r2SCAN-D4//ωB97X-D3(BJ) predicts that the MnCl2 + O channel of gas-phase MnOCl2 dissociation (remark: not checked against measurements) has a ΔE_diss(0 K) of 3.29 eV.

HSE06 ΔSCF on r2SCAN+rVV10 geometries gives a C atom (in a molecule with no bond to the surface; bonded to 3 C) of intact adsorbed benzaldehyde on amorphous SiO2 surface with OH at an areal density of 4.1 nm⁻² (coverage 0.69 per nm²) (remark: its lab check passed, but had no case like this; one small patch, and a learned potential made the glass; the surface is metastable, as it has a lower form; at best metastable, as a reacted form is lower) a C 1s core ionization energy (relative to the vacuum level of the surface with no adsorbate, calibrated using one experimental peak) of 290.75 eV.

ωB97M-V//ωB97X-D3(BJ) gives gas-phase elimination of an atomic oxygen anion from VOCl3⁻ to leave VCl3 (remark: not checked against measurements; unsure, as CCSD(T) disagrees) a ΔE_diss(0 K) of 7.39 eV.

scalar-relativistic LDA predicts that a two-atom system of uncharged Fe and Tl in free space (lowest electronic state found, relative to the separate atoms) (remark: not checked against measurements; lacks spin-orbit coupling, which matters here) has an E_int at R = 1.6 Å of 11.81 eV, an E_int at R = 1.8 Å of 3.390 eV, an E_int at R = 2 Å of -0.249 eV, an E_int at R = 2.2 Å of -1.784 eV and an E_int at R = 2.4 Å of -2.359 eV.

transition-state theory on r2SCAN+rVV10 predicts that the reaction H2(g) + Cl* → H* + HCl(g) (exchange with a surface group; the two bonds swap partners) at a surface Si atom on Cl-terminated Si(001)-(2×1) under −3.0% biaxial strain (2.22 nm² cell) (remark: not checked against measurements) has a lg(r/s⁻¹) per free surface site, gas → TS, 1 Torr, 400 °C of -11.5, a lg(r/s⁻¹) per free surface site, gas → TS, 1 Torr, 600 °C of -7.9, a lg(r/s⁻¹) per free surface site, gas → TS, 1 Torr, 800 °C of -5.6 and a lg(r/s⁻¹) per free surface site, gas → TS, 1 Torr, 1000 °C of -4.1.

r2SCAN+rVV10//PBE0-D3(BJ) gives the gas-phase reaction Ti(N(CH3)2)4 → Ti(N(CH3)2)3 + N(CH3)2 (remark: not checked against measurements) a Δ_rH(298 K) of 324.5 kJ/mol.

rev-vdW-DF2 gives CH2CC adsorbed on CN-precovered Ru(0001) with 3.9 CN per nm² (1.02 nm² cell) (remark: the layer rearranges into a higher form than its reference, and a lower one may exist) a net QTAIM charge on the adsorbate of -0.59 e, a work-function difference between the surface with and without the adsorbate of -0.12 eV and a highest harmonic wavenumber of the adsorbate of 3103 1/cm.

LAK on r2SCAN geometries gives an In atom (bonded to 5 O; 3.86 Å from the defect) at interstitial H (charge -1; as H on metal; nearest metals Zn at 1.7 Å, In at 1.9 Å, Zn at 2.7 Å, In at 2.9 Å and Ga at 3.3 Å) in amorphous InGaZnO4 (remark: such values missed their lab check, which had only other elements; a learned potential made the glass; usually not the lowest form at this charge; includes a lasting rearrangement of the glass) a C_Q (e²qQ/h) of ¹¹⁵In of -96 MHz.